Calculated properties

| Formula | Space group | System | Functional | Remark | Result |
|---|---|---|---|---|---|
| zirconium silicide Zr$_2$Si | I4/mcm, no. 140 | off-stoichiometric, +0.2 at.% Zr | r2SCAN + dilute-defect thermodynamics | this method missed its lab check on diffusion in compounds | effective diffusion activation energy, Si vacancy mechanism, c direction, 300 °C, including vacancy formation and migration 1.95 eV; effective diffusion activation energy, Zr vacancy mechanism, c direction, 300 °C, including vacancy formation and migration 6.67 eV; Arrhenius activation energy of D$_c$ for the Zr antisite-vacancy pair at 300 °C, including defect formation and migration 2.22 eV; effective activation energy for divacancy-mediated diffusion along the c axis at 300 °C (formation + migration) 5.62 eV; effective diffusion activation energy, interstitial Si, c direction, 300 °C, including formation and migration contributions 6.59 eV; effective diffusion activation energy, interstitial Zr, c direction, 300 °C, including formation and migration contributions 5.76 eV |
| single Ru adatom on the Cu_0.75Ga_0.25 top layer of Cu(111) | - | - | r2SCAN+rVV10 | this method missed its lab check on metal adatoms; the added element's arrangement is assumed | adatom binding energy relative to the free atom (negative = bound) -3.531 eV |
| reaction MoH2Cp2(g) + 2 NH3(g) → Mo(s) + 4 C2H4(g) + 2 HCN(g) | - | - | r2SCAN+rVV10//rev-vdW-DF2 | this method missed its lab check, putting depositions too far uphill | E$_{elec}$(products) − E$_{elec}$(reactants) 4.46 eV; Gibbs reaction energy at 200 °C, all gases at 1 bar each 1.65 eV; Gibbs reaction energy at 300 °C, all gases at 1 bar each 1.11 eV; Gibbs reaction energy at 400 °C, all gases at 1 bar each 0.57 eV |
| H out-diffusion at the Rh(100) surface | - | 1.7 at./nm² of H, subsurface-to-surface migration between the most stable sites, starting depth up to 2.15 Å | RPBE on rescaled rev-vdW-DF2 geometries | - | overall activation barrier E$_a$ (not ZPE-corrected) 0.27 eV |
| diamond-cubic Ge | Fd$\bar{3}$m, no. 227 | pair made of a substitutional phosphorus dopant and a substitutional phosphorus dopant, at the measured lattice, charge 0, atom: Ge with 1 P at 2.33 Å and 3 Ge at 2.42 to 2.47 Å, 2.3 Å from the defect | PBEsol ΔSCF on r2SCAN geometries | such values missed their lab check; one k-point can split like atoms by about 0.3 eV | Ge 2p core-level binding energy shift from the defect-free crystal 0.17 eV |
| Ga | Cmcm | - | r2SCAN + Boltzmann transport | the lattice has imaginary phonons at 295 K in one or more functionals | phonon-limited electron mean free path at 295 K along the a axis, calculated as ρλ divided by the phonon-limited resistivity 6.93 nm; b-axis electron mean free path at 295 K, ρλ/ρ$_{ph}$ 8.11 nm; phonon-limited electron mean free path at 295 K along the c axis, calculated as ρλ divided by the phonon-limited resistivity 7.22 nm; λ$_e$ along a (current-weighted, T = 295 K) 7.44 nm; b-axis electron mean free path at 295 K (current-weighted average) 8.64 nm; current-weighted electron mean free path along the c axis at 295 K 8.07 nm |
| B-doped wurtzite AlN with B on 8.33% of cation sites | - | (0001) thin film under -1% biaxial strain, one quasirandom Al$_{44}$B$_4$N$_{48}$ supercell | r2SCAN+rVV10 | not checked against measurements | lattice parameter a 3.031 Å; c lattice parameter 4.934 Å |
| a-HfO$_2$/a-In$_3$GaZn$_2$O$_8$ stack | - | Hf atom (bonded to 6 O at 2.02 to 2.25 Å; 0.1 Å into the amorphous In3GaZn2O8 from the interface) in a stack | HSE06 ΔSCF | atoms' shifts narrowly missed their lab check; one small model of the interface; the frozen core made Hf's shifts 21% too large in test molecules; includes this model's interface dipole | Hf 4f core-electron binding energy shift (ΔCEBE), with the a-HfO$_2$ interior average set to zero 0.47 eV |
| periclase (MgO) | - | hydrogen at an interstitial site, charge -1, atom: Mg with 1 H at 1.76 Å and 6 O at 2.14 to 2.25 Å, 1.8 Å from the defect | r2SCAN ΔSCF | such values missed their lab check, which had only other elements; the frozen core may make Mg's shifts 10 to 20% too large | Mg 2p core-level binding energy shift from the defect-free crystal -0.43 eV; initial-state contribution to the Mg 2p core-level shift relative to the perfect crystal -0.36 eV; final-state term of the Mg 2p CLS (referenced to the defect-free bulk) -0.07 eV |
| the aqueous cleavage of the Si-Si bond of Si(SiH3)F2-SiH3 (a cluster model of silicon) by HF | - | 2 further explicit waters, etchant at 1 mol/L, associative path | LC-ωPBE-D3(BJ)/SMD//B3LYP-D4 | this method missed its lab check | complexation free energy at 25 °C (reactant complex minus separated reactants) 28.4 kJ mol⁻¹; relative Gibbs energy of TS1 (Si-F bond forming and H transfer, 25 °C, separated reactants taken as zero) 33.7 kJ mol⁻¹; free energy ΔG of the reaction intermediate referenced to infinitely separated reactants (adduct, 25 °C) 31.6 kJ mol⁻¹; TS2 free energy referenced to the infinitely separated reactants (Si–Si bond rupture and H transfer, 25 °C) 105.3 kJ mol⁻¹; G$_{rel}$ of the product complex (25 °C, reference: infinitely separated reactants) -83.5 kJ mol⁻¹ |
| Si(110) surface with all other sites capped by H | - | band of the Si-H stretch of SiH bonded to three Si (3 modes per cell) at the reacting site before the step Cl* + H* → HCl(g) (at two bonded surface atoms (Si-Cl and Si-H)), 1.3 nm² per periodic cell | r2SCAN+rVV10 | - | min. harmonic freq. in the band 2152 cm⁻¹; upper end of the band's harmonic frequency range 2175 cm⁻¹ |
| Zr | P6$_3$/mmc, no. 194 | substitutional aluminum dopant | optB86b-vdW on r2SCAN geometries | not checked against measurements | dissolution energy of Al, referenced to bulk Al -0.85 eV |
| OH-terminated amorphous SiO$_2$ (4.1 OH nm⁻²) | - | surface O atom (bonded to Si, and to Zr of the adsorbate; 0.5 Å below the adsorbate-free surface's top heavy atom; one of 3 alike) beside the adsorbed product of the step O-H* + (O)2ZrCl2* → (O)3ZrCl* + HCl (earlier: ZrCl4 binds at O-H and loses Cl as HCl, then the grafted group loses Cl as HCl to another O-H), adsorbed at an areal density of 0.69/nm² | r2SCAN on r2SCAN+rVV10 geometries | one small patch, and a learned potential made the glass; the surface is metastable, as it has a lower form; the product may have lower forms | ground-state q$_{Bader}$(O) -1.46 e; Bader atomic charge q(O) in the core-hole final state, hole charge counted -0.83 e |
| reaction IrH(PF3)4(g) + SiH3N(CH3)2(g) → IrSi(s) + HN(CH3)2(g) + 4 PF3(g) + 3/2 H2(g) | - | - | rev-vdW-DF2 | this method missed its lab check, putting depositions too far uphill | E$_{elec}$(products) − E$_{elec}$(reactants) 0.75 eV; Gibbs reaction energy at 200 °C, all gases at 1 bar each -2.63 eV; Gibbs reaction energy at 300 °C, all gases at 1 bar each -3.28 eV; Gibbs reaction energy at 400 °C, all gases at 1 bar each -3.91 eV |
| bare C54-TiSi2(001) | - | C atom (in C12H29N3Ta; bonded to N and 3 C) of reacted Ta(NtBu)(NEt2)3 (split into C12H29N3Ta (on Si and Ti) and C4H10N (on Si and Ti)), coverage 0.64 per nm² | RPBE ΔSCF on r2SCAN+rVV10 geometries | not checked against measurements; the thin slab distorts; the surface is metastable, as it has a lower form; other products may be lower | core-level C 1s binding-energy shift (relative to C bonded to N and 3 C in gaseous Ta(NtBu)(NEt2)3, after adding the adsorbate-free surface's work function) -0.82 eV |
| bare TiN(100) | - | reaction [C6H5N]H* + HfCl4 → [C6H5N]HfCl3* + HCl at a full inhibitor layer of aniline (bound by aniline → C6H6N* + ½ H2; 4.5 per nm²), less one molecule per cell,, 1.78 nm² cell | optB88-vdW//r2SCAN+rVV10 | not checked against measurements; from a constrained structure, not a true saddle; the products lie above the transition state | apparent activation energy relative to the separated reactants 0.53 eV |